Calculated properties

* Li<sub>2</sub>MoS<sub>4</sub> (I-42m): evGW0 from r2SCAN E<sub>g</sub>^dir (evGW₀) 3.46 eV
* TlOF (Imm2): evGW0 from PBE E<sub>g</sub>^dir (evGW₀) 0.83 eV
* BaBe<sub>2</sub>(BO<sub>3</sub>)<sub>2</sub> (Fddd): evGW0 from r2SCAN E<sub>g</sub>^dir (evGW₀) 9.20 eV
* Rb<sub>2</sub>SnBr<sub>5</sub>Cl (I4mm): evGW0 from PBE E<sub>g</sub>^dir (evGW₀) 3.49 eV
* Y(OH)F2·H2O (Pnma): evGW0 from r2SCAN E<sub>g</sub>^dir (evGW₀) 10.20 eV
* potassium hexachloroniobate(V) (I-4): evGW0 from PBE E<sub>g</sub>^dir (evGW₀) 4.89 eV
* ScIrF<sub>6</sub> (R-3): evGW0 from PBE E<sub>g</sub>^dir (evGW₀) 6.05 eV